CdO (Fm-3m), -1.6% uniaxial strain along [001] / r2SCAN+D3(BJ) / strain energy: 1.713 meV atom⁻¹ / σ (uniaxial, tension positive): -2.710 GPa
La2Br4ICl (Amm2), +2.4% shear strain between [010] and [100] / MS1 / strain energy: 0.960 meV atom⁻¹ / shearing stress (τ): 0.355 GPa
α-GeTe (R3m), -0.5% biaxial strain in the (0001) plane / PET-MAD-S 1.6 (machine-learned potential) / strain energy: 0.327 meV atom⁻¹ / ⟨σ∥⟩ (tension positive): -0.370 GPa
Cd2STe (P-4m2), +2.4% [100] uniaxial strain / Stillinger-Weber (force field) / strain energy: 3.245 meV atom⁻¹ / σ (uniaxial, tension positive): 1.518 GPa
Al2GeTe (I-42d), strained +2.25% in shear between [100] and [001] / optPBE-vdW / strain energy: 1.583 meV atom⁻¹ / shearing stress (τ): 0.815 GPa
InGaS2Se (Cm), ε_biax = +2.25% in the (001) plane, all other strains zero / PBEsol / strain energy: 5.523 meV atom⁻¹ / ⟨σ∥⟩ (tension positive): 1.536 GPa
SnGeSi4 (I-4m2), strained +3.6% in shear between [110] and [001] / PBEsol / strain energy: 5.500 meV atom⁻¹ / shearing stress (τ): 2.168 GPa
YSc2AlN4 (Cmmm), ε_biax = +3.6% in the (010) plane, all other strains zero / PET-OMat-S (machine-learned potential) / strain energy: 36.82 meV atom⁻¹ / ⟨σ∥⟩ (tension positive): 12.68 GPa
Mg2SeTe (P4/mmm), strained +1.12% in shear between [100] and [001] / r2SCAN / strain energy: 0.359 meV atom⁻¹ / shearing stress (τ): 0.438 GPa
RuPtO4 (Cmmm), under biaxial strain of +2.4% in the (001) plane / HSE06 / strain energy: 16.55 meV atom⁻¹ / ⟨σ∥⟩ (tension positive): 10.26 GPa
beta-mercury sulfide, ε_biax = +3% in the (001) plane, all other strains zero / r2SCAN / strain energy: 16.55 meV atom⁻¹ / ⟨σ∥⟩ (tension positive): 3.183 GPa
K2S (Fm-3m), +3% uniaxial strain along [111], other dimensions held / PET-OMAD-S (machine-learned potential) / strain energy: 2.825 meV atom⁻¹ / σ (uniaxial, tension positive): 0.890 GPa
Ga3AlP4 (P-4m2), +0.75% biaxial strain in the (001) plane / r2SCAN / strain energy: 1.002 meV atom⁻¹ / ⟨σ∥⟩ (tension positive): 1.103 GPa
AlBiSe (P2_1/m), +2.4% [010] uniaxial strain / r2SCAN+D3(BJ) / strain energy: 3.315 meV atom⁻¹ / σ (uniaxial, tension positive): 1.464 GPa
Pb5SSe3Te (I4mm), -0.75% [001] uniaxial strain / r2SCAN / strain energy: 0.284 meV atom⁻¹ / σ (uniaxial, tension positive): -0.411 GPa
hexagonal-diamond germanium, -3% [1-100] uniaxial strain / GFN1-xTB (tight binding) / strain energy: 6.433 meV atom⁻¹ / σ (uniaxial, tension positive): -2.742 GPa
B3N2P (I-4m2), +1.5% biaxial strain in the (110) plane, other dimensions held / PBEsol / strain energy: 7.120 meV atom⁻¹ / ⟨σ∥⟩ (tension positive): 9.867 GPa
In3Al2P4Sb (R3m), +4.5% biaxial strain in the (0001) plane, other dimensions held / PET-OMAD-S (machine-learned potential) / strain energy: 42.09 meV atom⁻¹ / ⟨σ∥⟩ (tension positive): 5.481 GPa
AlBP2 (R3m), strained +1.2% in shear between [1-100] and [0001] / LDA / strain energy: 0.433 meV atom⁻¹ / shearing stress (τ): 0.741 GPa
B2PSb (P-4m2), +2.25% shear strain between [110] and [001] / PBEsol / strain energy: 2.932 meV atom⁻¹ / shearing stress (τ): 2.913 GPa
CdHgSTe (Pmm2), ε_biax = +1.6% in the (001) plane, all other strains zero / r2SCAN / strain energy: 4.984 meV atom⁻¹ / ⟨σ∥⟩ (tension positive): 1.591 GPa
SiGe9 (I-4m2), +1.6% uniaxial strain along [110] / GFN1-xTB (tight binding) / strain energy: 1.390 meV atom⁻¹ / σ (uniaxial, tension positive): 1.178 GPa
CaPbHf2O6 (Imm2), +3% biaxial strain in the (100) plane, other dimensions held / r2SCAN (remark: doubtful: two programs disagree under PBEsol) / strain energy: 29.00 meV atom⁻¹
CsSnH (Ama2), strained +0.75% in shear between [010] and [100] / r2SCAN+SOC / strain energy: 0.009 meV atom⁻¹ / shearing stress (τ): 0.011 GPa